Q: What does PBEsol give for MgZnO2 (P4/mmm) (+1.6% biaxial strain in the (110) plane)?
A: The strain normal to the (110) plane is -1.334 %.

Task: estimate the PBEsol result for fluorite-type PtGa2 (Fm-3m) (-1% biaxial strain in the (110) plane) (remark: doubtful).
Answer: strain normal to the (110) plane 1.248 %